{"formula": "rock-salt CaSe", "case": "at a pressure of 3 GPa", "xc": "WC+SOC", "hole mass (harmonic mean over directions) [m_e]": 0.352}
{"formula": "Sn3Si5", "sg": "P-43m", "xc": "DFT (PBEsol)", "hole mass (harmonic mean over directions) [m_e]": 0.159, "shear modulus (Hill average) [GPa]": 41.96, "Young's modulus (Hill average) [GPa]": 104.5, "highest zone-centre vibration of the computed cell [cm⁻¹]": 423.9, "energy of mixing from Sn and Si in the Fd-3m structure [meV/atom]": 134.7, "Poisson's ratio (Hill average)": 0.245}